{"formula": "surface decomposition of CH2C(CH)CH2* to CH2C(C)CH2* + H* on the Al termination of NiAl(100)", "xc": "rev-vdW-DF2", "remark": "not checked against measurements", "reaction energy with each species adsorbed separately [eV]": 0.43}
{"formula": "reaction Zr(MeCp)* → Zr(cyclo[C(CH2)CHCHCHCH])* + H* on Al-terminated D023-ZrAl3(110)", "xc": "optB88-vdW//rev-vdW-DF2", "remark": "this method puts whole depositions too far uphill", "reaction energy with each species adsorbed separately [eV]": 0.31}
{"formula": "reaction of adsorbed cyclo[CCHCHCHCHCH] with adsorbed O to adsorbed cyclo[CCCHCHCHCH] and OH on Ir(100)", "xc": "rev-vdW-DF2", "remark": "not checked against measurements", "reaction energy with each species adsorbed separately [eV]": -0.32}
{"formula": "amorphous phosphosilicate with a 1:8 phosphorus-to-silicon atom ratio (represented by Si32P4O74)", "case": "reaction P=O + H2 → P(H)-OH of one molecule with one P=O bond, at one 1.45 Å bond picked as typical, with the attacked P bonded to O at 1.45, O at 1.57, O at 1.57 and O at 1.58 Å, and the double bond's O to 1 P", "xc": "r2SCAN+rVV10", "remark": "this method missed its lab check on reaction energies; the glass is a bond-switching model", "E(product) − E(empty glass) − E(free molecule) [eV]": 0.77}
{"formula": "Si40C44H60 model of a-SiC:H at 42 at% H", "case": "reaction Si-C + CH3OH → Si-OCH3 + H-C of one molecule with one Si-C bond, at one 1.89 Å bond picked as typical, with the attacked Si bonded to 4 C, and the leaving C to 2 H and 2 Si at angles of 105°, 107° and 115° to the bond", "xc": "r2SCAN on r2SCAN+rVV10 geometries", "remark": "the same calculation in r2SCAN+rVV10 missed its lab check on reaction energies; the glass is a bond-switching model; other bonds change too", "E(product) − E(empty glass) − E(free molecule) [eV]": 1.78}
{"formula": "direct dissociation of CH* to adsorbed C and adsorbed H over Rh(100)", "xc": "optB88-vdW//rev-vdW-DF2", "remark": "not checked against measurements", "reaction energy with each species adsorbed separately [eV]": -0.14}
{"formula": "the reaction Co(acac)3* + O* → Co(CH3C(O)CHC(CH2)O)(acac)2* + OH* on Co(0001)", "case": "acac: acetylacetonate", "xc": "RPBE//rev-vdW-DF2", "remark": "this method puts whole depositions too far uphill", "reaction energy with each species adsorbed separately [eV]": 0.14}
{"formula": "bond scission of adsorbed SiH3 that gives SiH2* and H* on platinum (111)", "xc": "r2SCAN+rVV10//rev-vdW-DF2", "remark": "not checked against measurements", "reaction energy with each species adsorbed separately [eV]": -1.25}